Task: estimate the r2SCAN result for Sc₂TaNbO₈ [Cm] (remark: doubtful: it includes the strain energy of another functional's geometry).
Answer: energy of mixing from ScTaO4 and ScNbO4 in the Cmc21 structure 1.458 meV/atom